Simulation summary

* MgAl2C2(0001) covered by TaN(11-20) (P-6m2): r²SCAN+rVV10 with HSE06 band edges (remark: this method failed a lab check: a barrier's change between two metals on one substrate) Schottky barrier height for electrons 1.47 eV, Schottky barrier height for holes 1.05 eV
* amorphous Ge0.8Si0.2O2 on GaN: r²SCAN with hybrid band edges (remark: a learned potential made the glass; this method failed a lab check: barrier for electrons) conduction-band offset ΔEc (Ge0.8Si0.2O2 relative to GaN) 1.395 eV
* In0.75Al0.25As0.9375Sb0.0625–GaSb0.75As0.25 heterointerface, pseudomorphic on GaSb0.75As0.25(001): HSE06 + spin-orbit coupling conduction band offset ΔEc (positive if lower in In0.75Al0.25As0.9375Sb0.0625) 0.365 eV, valence band offset ΔEv (positive if lower in GaSb0.75As0.25) -0.535 eV, calculated Eg(In0.75Al0.25As0.9375Sb0.0625) 0.740 eV, calculated Eg(GaAs0.25Sb0.75) 0.570 eV
* Sn/ZnO(000-1) metal-semiconductor junction: r2SCAN interface energy 0.70 J/m2
* Cr3Si/Si(111) metal-semiconductor junction, with interfacial Mg: r²SCAN with HSE06 band edges (remark: this method failed its lab check) Schottky barrier height for electrons 0.30 eV, Schottky barrier height for holes 0.82 eV
* Ir3Si(001) grown on CaF2(110): r²SCAN+rVV10 shortest nearest-neighbor distance across the interface 2.25 angstrom, interface dipole potential step ΔV 1.45 eV
* DyNiSb(110) covered by CuInS2(110): r²SCAN+rVV10 with HSE06 band edges (remark: 4f levels left out) valence band offset ΔEv (positive if lower in DyNiSb) -0.76 eV, conduction band offset ΔEc (positive if lower in DyNiSb) -0.01 eV
* Lu2Si2O7(110) grown on MgBr2(0001): r²SCAN+rVV10 ideal work of separation 0.29 J/m2, shortest nearest-neighbor distance across the interface 3.05 angstrom, interface dipole potential step ΔV 0.44 eV